According to DD-r2SCAN, the point defect Cdᵢ in silicon (net magnetization 1 μB (q = +1), 0 μB (q = 0), metastable geometry for q = 0) (remark: one charge is never the lowest (negative U); such values missed their lab check) has an Eem for electron capture at q = +1 (vertical, if radiative) of 0.27 eV, a vertical photoionization energy for electron emission from charge state 0 of 0.29 eV, an Eem^vert (h⁺ capture, initial q = 0) of 0.86 eV and a vertical valence-band-to-defect transition energy, initial charge +1 of 0.87 eV.